First-principles data

Compound, Space group, System, Method, Remark, Result
CoPt2Pd, "P4/mmm, #123", "(110) slab, 7.6 Å film", PBEsol, -, net spin moment 0.7 μB per atom
ordered Ba0.5Sr0.5Te, "R-3m, #166", "(11-20) slab, 9.6 Å film", HSE06, -, specific surface energy 0.5 J/m²
GdCuIn, P-62m, "(10-10) surface, 6.4 Å film", MACE-MPA-0 (machine-learned potential), -, specific surface energy 1.1 J/m²
Mg2ZnN2, "I4/mmm, #139", "(110) slab, 11.1 Å film", r2SCAN+D3(BJ)-ATM, -, EA 3.3 eV
Hf5ZrTi2N4, "P1, #1", "F_N (next to 3 Hf, 2 Ti and 1 Zr), 1 in 12", HSE06, -, energy of substitution 0.7 eV
LaAuGe, "P-6m2, #187", "(11-20) slab, 11.0 Å film", N12, doubtful: it includes the strain energy of another functional's geometry, specific surface energy 1.1 J/m²
Ca4Zn3In, "I4/mmm, #139", -, r2SCAN, -, density of states within about 0.2 eV of the Fermi energy 0.550 states/eV per atom
Zr4NiGa, "I422, #97", "neutral Ni_Zr, 24-atom cell", r2SCAN+rVV10, -, density of states within about 0.4 eV of the Fermi energy 1.021 states/eV per atom
Mn4AuC2As, "P-6m2, #187", "(11-20) slab, 5.9 Å film", HSE06, -, work function φ 4.4 eV
Sc5TiIn6, "Immm, #71", "(001) slab, 13.3 Å film", r2SCAN, -, net spin moment 0.2 μB per atom
La2PdGa, "P4/mmm, #123", "(110) slab, 7.7 Å film", TASK, doubtful, density of states within about 0.2 eV of the Fermi energy 0.747 states/eV per atom
Nb5Te, Cmmm, "neutral Te vacancy, 24-atom cell, Nb-rich", r2SCAN, -, formation energy 2.9 eV
Ti2TaCo3, "P4/mmm, #123", "(101) slab, 5.5 Å film", HSE06, doubtful: it includes the strain energy of another functional's geometry, specific surface energy 2.5 J/m²
MgZn7Se2Te6, Cm, "B substituting for Zn (site 6 of 7), 1 in 14", PET-OMAD-S (machine-learned potential), -, energy of substitution 2.8 eV
In8P6AsSb, "Pm, #6", "neutral V_P (site 6 of 6), 32-atom cell, from the pure elements", PET-OMat-S (machine-learned potential), -, formation energy 2.0 eV
V3PdCu, "I4mm, #107", "(110) slab, 6.4 Å film", r2SCAN+SOC, -, density of states within about 0.2 eV of the Fermi energy 0.999 states/eV per atom
K2Na2ZnCd3Bi2Sb2, "Cm, #8", -, r2SCAN, -, atomic volume 30 Å3/atom
La2GeI2, "R-3m, #166", "2D sheet, 2 layers", HSE06+D3, -, theoretical bandgap energy 0.8 eV
Rh3Pt7, "C2/m, #12", "(100) slab, 20.6 Å film", HSE06, -, density of states within about 0.2 eV of the Fermi energy 1.124 states/eV per atom
MnSnSe4, "C2/m, #12", "neutral V_Sn, 36-atom cell", r2SCAN+rVV10, -, average nearest-neighbor outward relaxation at the defect site -0.162 Å; maximum displacement of a host atom from its unrelaxed position 0.321 Å
TiS2 (titanium disulfide), "P6_3mc, #186", "2D sheet, 2 layers", r2SCAN, -, IP 6.0 eV
VO3, "C2/m, #12", "Cl_O (site 4 of 6), 1 in 24", rVV10, -, total magnetic moment per cell 5 Bohr magnetons; max. atomic spin moment ms 0.638 Bohr magnetons
Co3Cu3Ni2, "P2/m, #10", -, r2SCAN, -, net spin moment 0.8 μB per atom
Ca2Pt7GaP3, "I-4m2, #119", "neutral O_i, 26-atom cell, from the pure elements", PBEsol, -, formation energy -1.9 eV